Simulation summary

An ordered monolayer of the carboxylic acid C9H18O2 (R-COOH → RCOO* + ½ H2, R = octyl) on pristine Al(111) (4.84 molecules per nm², 1 per cell) was studied in optB88-vdW on rev-vdW-DF2 geometries (remark: not checked against measurements; noisy by about 0.05 eV), where its surface work function prior to functionalisation equals 4.26 eV.
An ordered monolayer of the sulfonic acid C8H18O3S (R-SO3H → RSO3* + ½ H2, R = octyl) on pristine Ir(111) (4.49 molecules per nm², 2 per cell) was studied in r2SCAN+rVV10 on rev-vdW-DF2 geometries (remark: not checked against measurements), where its surface work function prior to functionalisation equals 5.64 eV.